First-principles data

the Ni3Si(100)/BiOCl(001) interface was studied in r²SCAN+rVV10 (remark: this method failed a lab check: work of separation), where its interface separation energy equals 0.806 J/m^2. amorphous Al0.8P0.2O1.7 on GaN was studied in r²SCAN with hybrid band edges (remark: a learned potential made the glass), where its valence band offset (VBO, barrier for holes from GaN into Al0.8P0.2O1.7) equals 1.55 eV. the Ni3Si(100)/Cr5B3(001) interface was studied in r²SCAN+rVV10, where its interface separation energy equals 6.58 J/m^2, its shortest nearest-neighbour distance across the interface equals 2.05 angstrom and its interfacial contact potential equals 0.140 eV. Within r²SCAN+rVV10 with HSE06 band edges, Ir(100) on top of AlInAs2(100) [zincblende (110)], lattice match 3 (remark: this method failed a lab check: a barrier's change between two metals on one substrate) is found to have an Ec − EF at the interface of 1.08 eV and an EF − Ev at the interface of 0.313 eV. Within r²SCAN+rVV10 with HSE06 band edges, Al(111) on top of B(10-11), lattice match 2 (remark: this method failed a lab check: a barrier's change between two metals on one substrate) is found to have an Ec − EF at the interface of 1.53 eV and an EF − Ev at the interface of 0.525 eV. Within r²SCAN+rVV10 with HSE06 band edges, CuAlS2(110)/Cu2SiSe3(010) is found to have a VBO (CuAlS2 − Cu2SiSe3) of -1.15 eV and a CBO (CuAlS2 − Cu2SiSe3) of 0.572 eV. MgCdO2 (R-3m) was studied in DFT-r2SCAN, where its ΔEf equals -2.06 eV per atom. the Cu(001)/Pb-terminated tetragonal perovskite-type PbTiO3(100) interface was studied in r²SCAN+rVV10 with HSE06 band edges, where its Ec − EF at the interface equals 1.17 eV. the Co2Si(101)/ScGe(010) interface was studied in r²SCAN+rVV10, where its interface separation energy equals 3.04 J/m^2, its shortest nearest-neighbour distance across the interface equals 2.34 angstrom and its interfacial contact potential equals 2.20 eV. the TiSi2(111) [Fddd]/BaO(100) interface was studied in r²SCAN+rVV10 (remark: this method failed a lab check: work of separation), where its interface separation energy equals 1.09 J/m^2. Within r²SCAN+rVV10 with HSE06 band edges, Fdd2 PdF4(100) on P63/mmc MoS2(0001) is found to have a VBO (PdF4 − MoS2) of -1.88 eV and a CBO (PdF4 − MoS2) of -0.372 eV. the Cu2S(102)/YOF(0001) interface was studied in r²SCAN+rVV10, where its interface separation energy equals 0.389 J/m^2, its shortest nearest-neighbour distance across the interface equals 2.25 angstrom and its interface dipole barrier equals 0.785 eV. Within r²SCAN+rVV10 with HSE06 band edges, SiO2(101) [P4_12_12]/AlN(11-20), lattice match 2 is found to have a VBO (SiO2 − AlN) of -1.26 eV and a CBO (SiO2 − AlN) of 0.650 eV. a bilayer with MoxW1−xS2 (x = 0.5) on top of MoS2 was studied in HSE06 with r²SCAN's spin-orbit shift, where its theoretical Eg(MoS2) equals 2.07 eV and its theoretical Eg(Mo0.5W0.5S2) equals 2.05 eV. NiB(010) on top of Ba5Ta4O15(0001) was studied in r²SCAN+rVV10 with HSE06 band edges (remark: this method failed a lab check: a barrier's change between two metals on one substrate), where its Ec − EF at the interface equals 2.58 eV and its EF − Ev at the interface equals 1.77 eV. NaScO2(10-14)/tetragonal BaTiO3(100) was studied in r²SCAN+rVV10 with HSE06 band edges, where its VBO (NaScO2 − BaTiO3) equals -0.121 eV and its CBO (NaScO2 − BaTiO3) equals 2.38 eV. KTaO3(110)/Si(110) was studied in r²SCAN+rVV10 with HSE06 band edges, where its VBO (KTaO3 − Si) equals -3.38 eV and its CBO (KTaO3 − Si) equals -1.07 eV. Within r²SCAN+rVV10, the Na(110)/Ti5Si3(10-10) interface is found to have an interface separation energy of 1.17 J/m^2, a shortest nearest-neighbour distance across the interface of 2.95 angstrom and an interfacial contact potential of -1.75 eV. Within DFT-r2SCAN, the Mo3Si/AlGaAs2(001) interface is found to have an interfacial energy of 1.40 J/m^2. Within r²SCAN+rVV10 with HSE06 band edges, I4/mmm ZrH2(101) on P63/mmc BaNiO3(10-10) (remark: this method failed a lab check: a barrier's change between two metals on one substrate) is found to have an Ec − EF at the interface of 0.596 eV and an EF − Ev at the interface of 2.60 eV. Within r²SCAN+rVV10, the WSe2(0001)/Nd2O2Se(0001) interface is found to have an interface separation energy of 0.360 J/m^2, a shortest nearest-neighbour distance across the interface of 3.23 angstrom and an interface dipole barrier of 0.0355 eV. Within r²SCAN+rVV10 with HSE06 band edges, P4/mmm Ba2Nb5O9(001) on C2/m AlNbO4(001) (remark: this method failed a lab check: a barrier's change between two metals on one substrate) is found to have an Ec − EF at the interface of 0.314 eV and an EF − Ev at the interface of 4.80 eV. Within r²SCAN+rVV10 with HSE06 band edges, R-3m RbHoO2(0001) on Pnma SrGd2O4(100) (remark: 4f levels left out) is found to have a VBO (RbHoO2 − SrGd2O4) of 0.00762 eV and a CBO (RbHoO2 − SrGd2O4) of -0.0163 eV. Within r²SCAN+rVV10, NbSn2 (Fddd) (partner: MgO(001), face: (0 1 3)) is found to have an adhesion energy per unit area on MgO(001) at the r²SCAN+rVV10 level of 0.51 J/m^2.